Simulation summary

[binary-encounter-Bethe (BEB) theory on Hartree-Fock orbitals with an ωB97M-V threshold] gaseous Ti(SiMe3)(OMe)3, name: trimethoxo(trimethylsilyl)titanium (remark: not checked against measurements): total electron-impact ionization cross section at 50 eV = 26.2 Å², total electron-impact ionization cross section at 70 eV = 28.1 Å², total electron-impact ionization cross section at 100 eV = 27.7 Å², total electron-impact ionization cross section at 200 eV = 22.4 Å², total electron-impact ionization cross section at 500 eV = 13.3 Å², total electron-impact ionization cross section at 1000 eV = 8.14 Å²
[r2SCAN+rVV10] short-circuited RhAl(110)/wurtzite ZnO(0001)/RhAl(110) capacitor, single-domain film of 8 cation layers, abrupt interfaces, CsCl-type RhAl coherently strained to the film (remark: not checked against measurements; the electrode is strained by up to 6.0%; carriers spilled into the film in r2SCAN+rVV10, so barriers and fields reflect a pinned band edge, not the interface): normal component of the zero-field polarization for the geometry of the film's central layers, measured from the centrosymmetric layered hexagonal structure = 87.8 μC cm⁻², D-field in the middle of the film = 90.7 μC cm⁻²
[r2SCAN+rVV10] RuO4 adsorbed on bare Ni(111), coverage 1.20 per nm², intact: surface deformation energy = 0.30 eV, adsorbate deformation energy = 5.91 eV, adsorbate-slab interaction energy, excluding deformation energies = -10.97 eV, nonlocal vdW term of the adsorption energy = -0.49 eV, change in zero-point vibrational energy on adsorption = -0.01 eV, highest-frequency harmonic mode of the adsorbate = 990 cm^-1
[r2SCAN+rVV10] hydroxylated α-Al2O3(0001), with 15.3 bridging OH per nm², reaction O-SiMe3* + [AlMe2(OiPr)]2 → O-Al2Me3(OiPr)2* + SiMe4 (inhibitor's displacement; following O-H* + SiMe3(NMe2) → O-SiMe3* + HNMe2; the grafted Si is bonded to one O of the surface), 1.37 nm² cell (remark: not checked against measurements): activation energy from the adsorbed state = 3.92 eV, transition-state energy relative to the separated reactants = 2.91 eV, backward barrier from the adsorbed products = 4.32 eV, maximum uphill energy along the full pathway through desorption, from any state to any later one = 3.92 eV
[HSE06] Ti/2H-WSe2 (adatom on a free-standing monolayer, εxx = εyy = +4%) (remark: depends on the cell's size; the same atoms are lower as another defect; not checked against measurements): formation enthalpy of the neutral defect relative to hcp Ti = 2.59 eV
[rev-vdW-DF2//r2SCAN+rVV10] Br-terminated Ge(100)-(2×1) (one Br per dimer atom), etch step (*Ge)2GeBr2 → the surface without it + GeBr2(g) (GeBr2 leaving; once the site has reacted with 1 Br2), 1.28 nm² slab model (remark: not checked against measurements; includes the strain of a crowded layer; one ligand starts as a bridge to another atom; other bonds change too): ΔE_rxn to the adsorbed (pre-desorption) products = -0.27 eV
[HSE06-D3(BJ) on r2SCAN+rVV10 geometries] a parallel bilayer of CdCl2 on GaSe in AbbA BcA stacking, sites lettered from the bottom, anions in capitals, strained to a common lattice (remark: not checked against measurements): electrostatic potential of the top vacuum region relative to the bottom one = 64.1 mV
[ωB97M-V//r2SCAN+rVV10] CO on Si(100)-(2×1) with each dimer atom capped by a single Br, molecular adsorption, coverage 0.85 nm⁻² (remark: not checked against measurements): adsorption energy (negative if bound) = -0.12 eV
[rev-vdW-DF2] the reaction SiH2OCH(CH3)2* → CH3CH(CH3)O* + SiH2* on Si/Ti-terminated C54-TiSi2(131) (axes a < b < c) (remark: this method missed its lab check): activation energy from the adsorbed reactant = 0.21 eV
[r2SCAN] Ta at the Rh(111)/TiN(111) coincidence interface with Ti-terminated TiN, solute at the most compressed of the Rh sites, 1.00 nm² of interface per solute, matching 16:13 surface unit cells, rotated 13.9°, TiN at -0.4% and -0.4% strain (remark: not checked against measurements; an idealized interface, with no sites tried inside the TiN): segregation energy from substitutional solution in bulk rhodium (negative when the solute is bound) = 0.36 eV
[rev-vdW-DF2] clean Ru(0001) surface, band of the wag of CH2 bonded to C and three Ru (one mode per cell) at the reacting site after the step ZnEt2 → ZnEt* + Et*, A_cell = 1.0 nm² (remark: such values missed their lab check in r2SCAN+rVV10; the product may have lower forms): harmonic wavenumber = 1355 cm^-1
[HSE06 on r2SCAN+rVV10 geometries] polar orthorhombic HfO2 (space group Pca2_1) with 3.12% of the cations replaced by Al and 3.12% by V, zero stress, single Hf30AlVO64 SQS, homogeneous polarization switching via the tetragonal phase (remark: not checked against measurements; the tetragonal structure is distorted): ferroelectric switching energy barrier = 41.3 meV per formula unit
[LDA] zinc- and tantalum-doped TiO2 anatase (1 Zn and 2 Ta in place of titanium in 16 formula units), most stable configuration found, cell and ions fully relaxed, P-4m2 symmetry, ideal anatase axes (a ≤ b), single-domain response at fixed strain, T = 0 K (remark: the same calculation in r2SCAN+rVV10 missed its lab check): mean zero-frequency dielectric permittivity ε(0) = 41.3, zero-frequency relative permittivity along a = 49.8, static relative permittivity along the b axis = 49.8, static permittivity parallel to the c axis = 24.3
[r2SCAN + T-matrix and Boltzmann transport] B3 AlSb, manganese replacing aluminum, q = -1, S = 5/2, without phonon–carrier scattering, n_def = 1×10²⁰ cm⁻³ (remark: this method missed its lab check on dopants that give free carriers; leaves out scattering by the defect's spin or reorientation): mean phonon-defect scattering rate at 0.5 THz (mass perturbation only) = 0.0037 ns⁻¹, mean phonon-defect scattering rate at 1 THz (mass perturbation only) = 0.080 ns⁻¹, mean phonon-defect scattering rate at 1.5 THz (mass perturbation only) = 1.0 ns⁻¹, mean phonon-defect scattering rate at 2 THz (mass perturbation only) = 4.6 ns⁻¹, mean phonon-defect scattering rate at 3 THz (mass perturbation only) = 3.3 ns⁻¹
[optB88-vdW on rev-vdW-DF2 geometries] bare tetragonal SrTiO3(001), SrO-ended, ordered monolayer of the alcohol C8H18O (R-OH → RO* + H*, R = octyl, H* on a surface anion), coverage 3.3 molecules nm⁻², 1 per surface cell (remark: not checked against measurements): monolayer formation energy per molecule from the uncoated substrate and the vapor (negative values favorable) = -2.18 eV
[r2SCAN with HSE06 band edges] α-AlF3, interstitial manganese, optimal growth conditions for doping, Mn at 0 eV on a chemical-potential scale where the pure element is 0 (remark: a lower state may be missing; not checked against measurements): defect formation energy at the valence band maximum (q = +1) = -2.18 eV, defect formation energy at the valence band maximum (q = 0) = 6.90 eV, defect formation energy at the valence band maximum (q = -2) = 25.99 eV
[G0W0@ωB97X-D3(BJ)//ωB97X-D3(BJ)] gaseous SiF4(NMe3), name: tetrafluoro(trimethylamine)silicon: binding energy of occupied level 7, counted from the highest, with levels of like energy grouped = 15.8 eV, binding energy of occupied level 8, counted from the highest, with levels of like energy grouped = 16.2 eV, binding energy of occupied level 9, counted from the highest, with levels of like energy grouped = 17.3 eV, binding energy of occupied level 10, counted from the highest, with levels of like energy grouped = 17.7 eV, binding energy of occupied level 11, counted from the highest, with levels of like energy grouped = 18.3 eV, binding energy of occupied level 12, counted from the highest, with levels of like energy grouped = 19.6 eV
[HSE06] monoclinic Ga2O3, carbon–zinc defect pair (C_O–Zn_Ga), charge 0, spin 1/2, on the Ga site with 4 O at a mean 1.84 Å and the O site with 3 Ga at a mean 1.87 Å, about C1 symmetry, nucleus: Ga with 3 O at 1.84 to 1.88 Å and 1 C at 1.99 Å, 1.99 Å from the atom with the most spin (remark: the isotropic part lacks core polarization): Fermi contact term for ⁶⁹Ga = -16.0 MHz, Ga-69 dipolar hyperfine constant A_dip (A∥ = A_iso + 2A_dip) = 11.8 MHz
[r2SCAN+rVV10] NH2/NH-terminated β-Si3N4(10-10) (4.5 NH2 nm⁻², 4.5 NH nm⁻²), band of the rock of NH2 bonded to Si (2 modes per cell) at the reacting site before the step N-H* + SiMe3(NMe2) → N-SiMe3* + HNMe2, A_cell = 1.3 nm² (remark: such values missed their lab check in r2SCAN+rVV10): intensity-weighted ⟨ν̃_harm⟩ = 933 cm^-1, harmonic wavenumber with deuterium substituted for hydrogen = 733 cm^-1
[rev-vdW-DF2] dissociation step O2(a) → 2 O(a) over Rh(111) with an adlayer of 3.0 PF3 per nm², lateral cell area: 1.01 nm² (remark: not checked against measurements): ΔE_rxn (species adsorbed separately) = -2.62 eV
[HSE06-D3(BJ)//r2SCAN+rVV10] (2×1)-reconstructed Si0.5Ge0.5(100) surface with each dimer atom terminated by one fluorine atom, etch step (*Ge)(*GeF)(*Si)SiF + H(g) → (*GeF)(*Si)SiHF + *Ge• (H• breaking the Si-Ge back bond, from the Si side), at a site with one Si that starts bonded to F at 1.59, Si at 2.35, Ge at 2.39 and Ge at 2.47 Å, whose 2.39 Å bond breaks, 1.22 nm² cell (remark: not checked against measurements; one random arrangement of the alloy): reaction energy from separated reactants to product = -1.13 eV
[r2SCAN] amorphous In-Ga mixed oxide with a molar In-to-Ga ratio of 1:5, Ga atom (bonded to 5 O; 3.93 Å from the defect) at an O vacancy holding two H (charge 0; as two H on metals; the missing O was bonded to 1 In and 2 Ga; nearest metals Ga at 1.6 Å, Ga at 2.1 Å, In at 2.4 Å, Ga at 3.2 Å and Ga at 3.6 Å) (remark: not checked against measurements; a learned potential made the glass; with the core hole its sign may differ): initial-state Ga 1s core-level shift (CLS) from the mean Ga binding energy in the defect-free film = -0.42 eV, initial-state Ga 1s core-level shift (CLS) from the same atom's binding energy in the pristine structure = 0.03 eV
[r2SCAN+rVV10] Si42C10O64 model of amorphous silicon oxycarbide containing 9 at.% carbon and no hydrogen, reaction Si-O + HBr → Si-Br + H-O of one molecule with one Si-O bond, site selected as typical, Si–O distance 1.63 Å, first shell of 4 O for the attacked Si and 2 Si for the leaving O, Si–O–Si = 134° (remark: the glass is a bond-switching model; the attacked bond doesn't fully break): ΔE_ZPE at the TS (vs. free gas + empty glass) = 0.10 eV, ZPE-corrected minus uncorrected reaction energy (both measured from the free gas and the empty glass) = 0.15 eV
[r2SCAN] regular Al atom (as a self-trapping site) near the interface of amorphous Al2O3 on amorphous InGa3Zn2O8, 1.9 Å into the amorphous Al2O3 from interface 2, at a site bonded to 4 O, Fermi level at the VBM of amorphous InGa3Zn2O8 (remark: one site in one model; not checked against measurements): formation energy relative to the as-built neutral site at charge 0 = 0.00 eV
[rev-vdW-DF2] the reaction HCOOH* → HCO* + OH* on Ir(111) precovered with 7.8 Cl per nm², 1.03 nm² cell (remark: not checked against measurements; the layer rearranges into a higher form than its reference, and a lower one may exist; the search may have missed a lower arrangement of the layer): ΔE_rxn (species adsorbed separately) = 0.69 eV
[r2SCAN-D4/SMD//B3LYP-D4] aqueous cleavage of the Ti-N bond of Ti(OOH)(OH)2-NHTi(OH)3 (a cluster model of titanium nitride in peroxide) by H2O2 (keeping its O-O bond), 3 added explicit waters, c(etchant) = 1 mol/L, via initial addition of the new group to the metal (remark: this method missed its lab check; includes the metal's uptake of water; the metal may hold too few waters; forms with a further bridge, which can be much lower, were left out): Gibbs energy ΔG of the post-reactive complex relative to the reactants at infinite separation (25 °C) = -119.2 kJ mol⁻¹
[DD-PBE0 on HSE06 geometries] wurtzite GaN (P63mc), Au on Ga's site, charge +1, spin 3/2, about C3v symmetry: total gold spin population = 0.80 electrons, total gallium spin population = 0.03 electrons, total nitrogen spin population = 2.16 electrons
[PBE0-D3(BJ)/SMD//B3LYP-D4] aqueous reaction H2O + C6H10O3Si2 (SMILES O[Si](O)(O[SiH3])c1ccccc1) → SiH3(OH) + C6H8O3Si (SMILES O[Si](O)(O)c1ccccc1), undissociated solutes at 1 mol L⁻¹ in pure water, no explicit solvent molecules (remark: checked against only a few measurements): ΔG at 25 °C = 6.5 kJ mol⁻¹
[DD-r2SCAN] cubic ZnS, vacancy–vacancy defect pair (V_S–V_Zn), most favourable atomic arrangement for each defect charge (remark: not checked against measurements): minimum eigenvalue of the elastic dipole tensor P(q = -2), electron chemical potential at the VBM (positive for a defect that expands the host) = -17.2 eV, elastic dipole tensor, middle principal component, q = -2, EF at VBM, positive if the defect expands the lattice = -17.2 eV, P_max(q = -2, EF = E_VBM), largest eigenvalue of the elastic dipole tensor (positive = expansion) = -10.3 eV
[DD-r2SCAN + one-dimensional multiphonon theory with HSE06 coupling] 4H-SiC, phosphorus–hydrogen defect pair (P_C–H_i), C site with quasi-cubic stacking, spin magnetic moments of 1 μB in the +1 charge state and 0 μB in the 0 charge state, with the +1 state in a metastable atomic configuration (remark: one charge is never the lowest (negative U); near or past the s-wave limit, so it only shows fast capture; such values missed their lab check badly, and real capture can be far faster): direct multiphonon-emission cross section for valence-band hole capture at 300 K, q = 0 = 3.5e-14 cm²
[BEEF-vdW on rescaled rev-vdW-DF2 geometries] Sc-doped Pt(111) (one substitutional Sc in the topmost layer) (remark: the same calculation in rev-vdW-DF2 missed its lab check on pure metals): Sc-for-Pt substitution energy vs. solid scandium and platinum = -3.76 eV, energy change on moving the impurity to this site from an equivalent site 4.6 Å below the surface = 0.43 eV
[PBE0-D3(BJ)//ωB97X-D3(BJ)] product complex of the gas-phase silylation NiCp(NO) + SiH4 → Ni(SiH3)(NO) + CpH, singlet spin state (remark: not checked against measurements; spin-contaminated): enthalpy relative to the separated reactants at 298 K = 62.2 kJ mol⁻¹